formula & symmetry & system & method & remark & electron affinity [eV] \\
\hline
SnGeSTe & Pm & sheet, 1 layer & LDA & doubtful & 4.3 \\
tin platinum sulfide Sn$_{2}$PtS$_{6}$ & C2/m & nanosheet, 1-layer & LDA & - & 5.1 \\
nickel tantalum fluoride NiTa$_{2}$F$_{12}$ & P$\bar{1}$ & nanosheet, 1-layer & HSE03 & - & 4.1 \\
cadmium mercury sulfide Cd$_{2}$HgS$_{3}$ & Cmc2$_{1}$ & (010) slab, thickness t = 10.8 Å & HSE06 & - & 4.3 \\